unsupported 8-cation-layer (101) slab cleaved from ferroelectric o-ZrO2 (Pca21), P ∥ c, 1 HF(ads) per face, 37 Å² cell by r²SCAN+rVV10 (remark: not checked against measurements; it may have no barrier to the lower form; sensitive to the arrangement of H; only metastable) -> electron potential energy in vacuum outside the positive polar surface minus that outside the negative one -1.95 eV
bare Co(0001) slab, Hf atom (bonded to 10 C and 2 Cl, and to 2 Co of the surface) of intact adsorbed HfCp2Cl2, coverage 1.19 × 10¹⁴ cm⁻² by PBEsol ΔSCF on r²SCAN+rVV10 geometries (remark: not checked against measurements; less sure for a transition metal in a compound) -> core-level Hf 4f7/2 binding-energy shift (relative to Hf bonded to 2 Cl and 10 C in gaseous HfCp2Cl2, after adding the adsorbate-free surface's work function) -0.66 eV
the reaction AlH3(N(CH3)3)* → AlH3* + N(CH3)3* on Ir(111) precovered with 1.9 hfac per nm², 1.61 nm² cell, hfac: hexafluoroacetylacetonate by harmonic transition-state theory on r²SCAN+rVV10//rev-vdW-DF2 (remark: the same calculation in rev-vdW-DF2 missed its lab check on clean surfaces' barriers; it may split as it lands; the barrier may be too high, as the path starts above the reactants' lowest state; only an estimate, as no saddle converged; may be too fast, as any rise to the separated fragments isn't counted; further bonds break past the saddle) -> log10(k_f/s⁻¹) at 200 °C -13.6, log10(k_f/s⁻¹) at 300 °C -8.9, log10(k_f/s⁻¹) at 400 °C -5.6
SiH3N(CH3)2* → N(CH3)2* + SiH3* on Mo3Si(110) with Si termination and a CO precoverage of 3.0 per nm², supercell area of 1.35 nm² by r²SCAN+rVV10//rev-vdW-DF2 (remark: the same calculation in rev-vdW-DF2 missed its lab check on clean surfaces' barriers) -> activation energy from the adsorbed reactant 1.71 eV, TS energy vs. gas-phase reactant -0.78 eV, E_TS(covered) − E_TS(clean), both relative to the gas phase 0.03 eV
initially bare TiO2-terminated tetragonal SrTiO3(001) surface with 2 Cl in place of each of 7.4 O per nm², reaction O(surface) + 2 HCl(g) → 2 Cl(surface) + H2O(g), 1.21 nm² supercell by (RPA+rSE)@PBEsol//r²SCAN+rVV10 (remark: not checked against measurements; a rebuilt layer, which a real surface needn't reach; rSE may overbind here) -> average ΔE of reaction over the coverage range from zero to the present coverage -0.84 eV
4H-SiC, carbon–oxygen complex (C_i–O_i), N↑ − N↓ equivalent to 0 μB at q = +2 and 1 μB at q = +1 by HSE06 hybrid DFT (remark: such values missed their lab check) -> PL FWHM (0 K, electron capture, initial charge +2) 0.44 eV, full width at half maximum of the emission band at 0 K for hole capture at charge +1 0.45 eV
diamond cubic Si (Fd-3m), Au on Si's site next to Ga on Si's site, net spin 1 μB at charge -1 and 0 μB at charge -2 by r2SCAN meta-GGA (remark: one charge would lose its carrier to a band; this method missed its lab check) -> transition level ε(−/2−) measured from the VBM 0.91 eV, transition level ε(−/2−) measured down from the CBM -0.14 eV
monoclinic HfO2, indium–titanium complex (In_Hf–Ti_Hf), charge 0, spin 1/2, about C1 symmetry, nucleus: Ti with 7 O at 1.89 to 2.27 Å, part of the defect, 2.05 Å from the atom with the most spin by r²SCAN on HSE06 geometries (remark: transition-metal guests' couplings missed their lab check; a lower, rearranged state exists; the orbital term is left out, and may be large; in a test radical the isotropic part was over 25% off the all-electron value) -> dipolar hyperfine constant T for ⁴⁷Ti (A∥ = a_iso + 2T) -0.26 MHz